First-principles data

the gas-phase reaction Mo(MeCp)(CO)2(NO) + Si(NH2)4 → Mo(NHSi(NH2)3)(CO)2(NO) + MeCpH, second reactant: a molecular model of an amino group; surface modeled: silicon nitride; MeCpH: 1-methylcyclopentadiene
functional: PBE0-D3(BJ)//ωB97X-D3(BJ) (ωB97X-V for some structures)
remark: not checked against measurements; the saddle lies below the separated products; another of the model's groups binds in the highest saddle, which may lie too low
298 K activation enthalpy for the singlet channel measured from the separated-reactant asymptote: 83.0 kJ/mol

protonolysis reaction Al(CH3)3(g) + PH3(g) → Al(CH3)2(PH2)(g) + CH4(g)
functional: ωB97M-V//ωB97X-D3(BJ)
remark: this method missed its lab check on activation energies
298 K activation enthalpy for the singlet channel measured from the separated-reactant asymptote: 91.1 kJ/mol

protonolysis reaction W(CH3)4(NH2)2(g) + NH3(g) → W(CH3)3(NH2)3(g) + CH4(g)
functional: ωB97M-V//ωB97X-D3(BJ)
remark: this method missed its lab check on activation energies
298 K activation enthalpy for the singlet channel measured from the separated-reactant asymptote: 61.0 kJ/mol

the gas-phase reaction Mo((CH3)3CN)2(N(CH3)2)2 + SiH3OH → Mo((CH3)3CNH)((CH3)3CN)(N(CH3)2)2(OSiH3), second reactant: a molecular model of a lone silanol, in its smallest model; surface modeled: silica
functional: ωB97M-V//ωB97X-D3(BJ)
remark: not checked against measurements
298 K activation enthalpy for the singlet channel measured from the separated-reactant asymptote: 15.8 kJ/mol

exchange reaction W(CH3)3Cl3(g) + Al(CH3)3(g) → W(CH3)4Cl2(g) + Al(CH3)2Cl(g)
functional: r²SCAN-D4//ωB97X-D3(BJ)
remark: not checked against measurements
298 K activation enthalpy for the singlet channel measured from the separated-reactant asymptote: -34.8 kJ/mol

exchange reaction HfH(CH3O)3(g) + SiH4(g) → HfH2(CH3O)2(g) + SiH3OCH3(g)
functional: PW6B95-D3(BJ)//ωB97X-D3(BJ)
remark: not checked against measurements; the saddle lies below the separated products
298 K activation enthalpy for the singlet channel measured from the separated-reactant asymptote: 44.8 kJ/mol

gas-phase protolysis Ir(acac)(CO)2 + (CH3)2NNH2 → Ir(CH3N(CH3)NH)(CO)2 + Hacac, Hacac: acetylacetone (enol), acac: acetylacetonate
functional: ωB97M-V//ωB97X-D3(BJ)
remark: this method missed its lab check on activation energies; the saddle lies below the separated products
298 K activation enthalpy for the singlet channel measured from the separated-reactant asymptote: 55.8 kJ/mol

gas-phase protonolysis Co(acac)2 + HI → Co(acac)I + Hacac, Hacac: acetylacetone (enol), acac: acetylacetonate
functional: r²SCAN-D4//ωB97X-D3(BJ)
remark: the same calculation in ωB97M-V missed its lab check on activation energies; the saddle lies below the separated products
quartet-path enthalpy barrier at 298 K measured from the separated reactants: -15.0 kJ/mol

gas-phase formation of SiCl3SiF3 and HF from SiF4 and SiHCl3 by silylation
functional: PBE0-D3(BJ)//ωB97X-D3(BJ)
remark: not checked against measurements
298 K activation enthalpy for the singlet channel measured from the separated-reactant asymptote: 287.2 kJ/mol

protonolysis reaction Ta(CH3)3ClI(g) + HI(g) → Ta(CH3)3I2(g) + HCl(g)
functional: PW6B95-D3(BJ)//ωB97X-D3(BJ)
remark: the same calculation in ωB97M-V missed its lab check on activation energies
298 K activation enthalpy for the singlet channel measured from the separated-reactant asymptote: 50.3 kJ/mol

the gas-phase abstraction Rh(EtCp)(chd) + F → Rh(cyclo[C(CHCH3)CHCHCHCH])(chd) + HF, chd: 1,3-cyclohexadiene
functional: ωB97M-V//ωB97X-D3(BJ)
remark: this method missed its lab check on activation energies
enthalpy barrier at 298 K with respect to the free reactants on the doublet potential energy surface: -147.8 kJ/mol

the gas-phase abstraction SiH3N(CH3)2 + O → SiH3N(CH2)(CH3) + OH
functional: ωB97M-V//ωB97X-D3(BJ)
remark: this method missed its lab check on activation energies
enthalpy barrier at 298 K with respect to the free reactants on the triplet potential energy surface: -5.6 kJ/mol

gas-phase silylation ScCp2Cl + Si2H6 → Sc(SiH3)Cp2 + SiH3Cl
functional: PW6B95-D3(BJ)//ωB97X-D3(BJ)
remark: not checked against measurements; the saddle lies below the separated products
298 K activation enthalpy for the singlet channel measured from the separated-reactant asymptote: 81.0 kJ/mol

gas-phase protolysis Co(EtCp)2 + N2H4 → Co(NH2NH)(EtCp) + EtCpH, EtCpH: 1-ethylcyclopentadiene
functional: PW6B95-D3(BJ)//ωB97X-D3(BJ)
remark: the same calculation in ωB97M-V missed its lab check on activation energies
enthalpy barrier at 298 K with respect to the free reactants on the doublet potential energy surface: 126.7 kJ/mol

protonolysis reaction Ta(CH3O)3F2(g) + CH3OH(g) → Ta(CH3O)4F(g) + HF(g)
functional: PW6B95-D3(BJ)//ωB97X-D3(BJ)
remark: the same calculation in ωB97M-V missed its lab check on activation energies; the saddle lies below the separated products; a lower saddle may exist
298 K activation enthalpy for the singlet channel measured from the separated-reactant asymptote: 7.9 kJ/mol

protonolysis reaction SiH2I2(g) + HBr(g) → SiHBrI2(g) + H2(g)
functional: CCSD(T)//ωB97X-D3(BJ)
remark: the same calculation in ωB97M-V missed its lab check on activation energies; its basis overbinds saddles with such heavy atoms, so the barrier is probably too low
298 K activation enthalpy for the singlet channel measured from the separated-reactant asymptote: 158.6 kJ/mol

protonolysis reaction SiHCl2N(CH3)2(g) + HCl(g) → SiCl3N(CH3)2(g) + H2(g)
functional: PBE0-D3(BJ)//ωB97X-D3(BJ)
remark: the same calculation in ωB97M-V missed its lab check on activation energies
298 K activation enthalpy for the singlet channel measured from the separated-reactant asymptote: 134.2 kJ/mol

protonolysis reaction VCl4(g) + H2O2(g) → V(OOH)Cl3(g) + HCl(g)
functional: PW6B95-D3(BJ)//ωB97X-D3(BJ)
remark: the same calculation in ωB97M-V missed its lab check on activation energies
enthalpy barrier at 298 K with respect to the free reactants on the doublet potential energy surface: 18.6 kJ/mol

abstraction reaction Ti(CH3)Cl3 + H → Ti(CH2)Cl3 + H2 in the gas phase
functional: PBE0-D3(BJ)//ωB97X-D3(BJ)
remark: the same calculation in ωB97M-V missed its lab check on activation energies
enthalpy barrier at 298 K with respect to the free reactants on the doublet potential energy surface: 16.0 kJ/mol

gas-phase protolysis Ru(Me-amd)2(CO)2 + (CH3)2NNH2 → Ru(CH3N(CH3)NH)(Me-amd)(CO)2 + HMe-amd, HMe-amd: N,N'-dimethylacetamidine, Me-amd: N,N'-dimethylacetamidinate
functional: PW6B95-D3(BJ)//ωB97X-D3(BJ)
remark: the same calculation in ωB97M-V missed its lab check on activation energies; the saddle lies below the separated products
298 K activation enthalpy for the singlet channel measured from the separated-reactant asymptote: -21.5 kJ/mol

protonolysis reaction SiHClF2(g) + HF(g) → SiHF3(g) + HCl(g)
functional: PW6B95-D3(BJ)//ωB97X-D3(BJ)
remark: the same calculation in ωB97M-V missed its lab check on activation energies
298 K activation enthalpy for the singlet channel measured from the separated-reactant asymptote: 94.7 kJ/mol

protonolysis reaction PtClF(CO)2(g) + HF(g) → PtF2(CO)2(g) + HCl(g)
functional: r²SCAN-D4//ωB97X-D3(BJ)
remark: the same calculation in ωB97M-V missed its lab check on activation energies
298 K activation enthalpy for the singlet channel measured from the separated-reactant asymptote: 63.1 kJ/mol

gas-phase oxidative addition of Si2H6 to Rh(Me-amd)(CO)2, giving Rh(Me-amd)(SiH3)2(CO)2, Me-amd: N,N'-dimethylacetamidinate
functional: PW6B95-D3(BJ)//ωB97X-D3(BJ)
remark: the same calculation in ωB97M-V missed its lab check on activation energies
298 K activation enthalpy for the singlet channel measured from the separated-reactant asymptote: 38.4 kJ/mol

protonolysis reaction SiCl2(CH3)2(g) + HCl(g) → SiCl3CH3(g) + CH4(g)
functional: r²SCAN-D4//ωB97X-D3(BJ)
remark: the same calculation in ωB97M-V missed its lab check on activation energies
298 K activation enthalpy for the singlet channel measured from the separated-reactant asymptote: 166.7 kJ/mol

bimolecular gas-phase O-transfer step from Rh(CH2CHCH2)(CO)2 + N2O to RhO(CH2CHCH2)(CO)2 + N2
functional: PW6B95-D3(BJ)//ωB97X-D3(BJ)
remark: the same calculation in ωB97M-V missed its lab check on activation energies; part of the path wasn't followed, so the barrier may be higher; a far lower saddle may exist
298 K activation enthalpy for the singlet channel measured from the separated-reactant asymptote: 186.6 kJ/mol

the gas-phase abstraction AlH(CH3)2 + Br → AlH(CH2)(CH3) + HBr
functional: PW6B95-D3(BJ)//ωB97X-D3(BJ)
remark: the same calculation in ωB97M-V missed its lab check on activation energies; the saddle lies below the separated products
enthalpy barrier at 298 K with respect to the free reactants on the doublet potential energy surface: 25.6 kJ/mol

protonolysis reaction Sn(CH3)4(g) + CH3SH(g) → Sn(CH3S)(CH3)3(g) + CH4(g)
functional: PW6B95-D3(BJ)//ωB97X-D3(BJ)
remark: the same calculation in ωB97M-V missed its lab check on activation energies
298 K activation enthalpy for the singlet channel measured from the separated-reactant asymptote: 150.7 kJ/mol

protolytic ligand substitution of HfCl4(g) with (CH3)2NNH2(g) that produces Hf(CH3N(CH3)NH)Cl3(g) and releases HCl(g)
functional: CCSD(T)//ωB97X-D3(BJ)
remark: the same calculation in ωB97M-V missed its lab check on activation energies; its basis overbinds saddles with such heavy atoms, so the barrier is probably too low
298 K activation enthalpy for the singlet channel measured from the separated-reactant asymptote: 1.3 kJ/mol

gas-phase protolysis Mo(CH2CHCH2)Cp(CO)2 + H2O2 → Mo(OOH)Cp(CO)2 + CH3CHCH2
functional: PBE0-D3(BJ)//ωB97X-D3(BJ)
remark: the same calculation in ωB97M-V missed its lab check on activation energies; part of the path wasn't followed, so the barrier may be higher
298 K activation enthalpy for the singlet channel measured from the separated-reactant asymptote: 84.9 kJ/mol

gas-phase abstraction Ni(tmeda)Cl2 + F → Ni(CH3N(CH3)CH2CHN(CH3)CH3)Cl2 + HF, tmeda: tetramethylethylenediamine
functional: PW6B95-D3(BJ)//ωB97X-D3(BJ)
remark: the same calculation in ωB97M-V missed its lab check on activation energies; spin-contaminated; part of the path wasn't followed, so the barrier may be higher
enthalpy barrier at 298 K with respect to the free reactants on the doublet potential energy surface: -120.1 kJ/mol

the gas-phase protolysis TaBr2I3 + HI → TaBrI4 + HBr
functional: ωB97M-V//ωB97X-D3(BJ)
remark: this method missed its lab check on activation energies
298 K activation enthalpy for the singlet channel measured from the separated-reactant asymptote: 34.0 kJ/mol

insertion SiBr4(g) + GeH2(g) → GeH2BrSiBr3(g)
functional: PBE0-D3(BJ)//ωB97X-D3(BJ)
remark: the same calculation in ωB97M-V missed its lab check on activation energies
298 K activation enthalpy for the singlet channel measured from the separated-reactant asymptote: -20.3 kJ/mol